First-principles data

Ca2Cl3F in Pmn21 was studied in GGA-PBEsol, where its ε(0) equals 10.

trigonal Ga₅InP₆ in P3m1 was studied in GGA-PBEsol (remark: doubtful), where its ε(0) equals 13.

rhombohedral Zn₂BeS₃ in R3m was studied in GGA-PBEsol, where its ε(0) equals 8.

Mg2LiInS4 in I-42m was studied in GGA-PBEsol, where its ε(0) equals 7.

Within GGA-PBEsol, monoclinic Zn₂MgSTeSe in C2 is found to have an ε(0) of 10.

tetragonal Sr₅SSe₄ in I4/mmm was studied in GGA-PBEsol, where its ε(0) equals 12.

Within r2SCAN meta-GGA, triclinic GaAlZn₃CdAu₂S₈ in P1 is found to have an ε(0) of 9.

LaCN2Cl in P21/m was studied in GGA-PBEsol, where its ε(0) equals 14.

Within r2SCAN meta-GGA, rhombohedral IrLaH₆ in R3̄m is found to have an ε(0) of 27.

orthorhombic ZnBeS₂ in Pmn2₁ was studied in GGA-PBEsol, where its ε(0) equals 8.

Within r2SCAN meta-GGA, orthorhombic AcBr₂I in Cmcm (uniaxial strain ε = +3% along [010]) is found to have an ε(0) of 10.

monoclinic Ga₂Mg₂CaN₄ in Cm (in the unit cell of CaMg₂Al₂N₄) was studied in r2SCAN meta-GGA, where its ε(0) equals 16.

Measurements on K0.5Na0.5NbO3 (alloy, perovskite, Amm2) find a static permittivity of 500 (ceramic, 298 K, hot pressed). rhombohedral KNaNb₂O₆ (KNN) in R3m was studied in r2SCAN meta-GGA (remark: doubtful: two programs disagree under PBEsol), where its ε(0) equals 52.

Within GGA-PBEsol, monoclinic PdCsCl₃ in C2/m is found to have an ε(0) of 6.

Within r2SCAN meta-GGA, orthorhombic AgK₃Rb₂O₂Te in Pmm2 (+3% (100) biaxial strain, out-of-plane dimension fixed) is found to have an ε(0) of 8.

Within GGA-PBEsol, Ga2SeTe2 in Cc (-1.5% biaxial strain in the (010) plane) (remark: doubtful) is found to have an ε(0) of 14.

Within r2SCAN+D3(BJ)-ATM, monoclinic GaBiO₃ in Cm is found to have an ε(0) of 40.

Within r2SCAN+D3(BJ)-ATM, rhombohedral Al₂ScLuO₆ in R3 is found to have an ε(0) of 15.

Within r2SCAN meta-GGA, beta-Ga2Se3 in Cc (-0.8% biaxial strain in the (001) plane) is found to have an ε(0) of 11.

In experiments on NaNbO3 (perovskite, Pbcm), the static permittivity is 350. Within r2SCAN+D3(BJ)-ATM, ilmenite-type sodium niobate is found to have an ε(0) of 14.

Within GGA-PBEsol, cubic AlAgRb₂Br₆ in Fm3̄m (in the unit cell of Rb₂AgAlCl₆) (remark: doubtful) is found to have an ε(0) of 8.

Within GGA-PBEsol, Ca2Sc2O5 in C2/m is found to have an ε(0) of 17.

Within GGA-PBEsol, cubic Na₄Cl₃Br in Pm3̄m is found to have an ε(0) of 7.

Within GGA-PBEsol, monoclinic LuS₂ in C2/m is found to have an ε(0) of 12.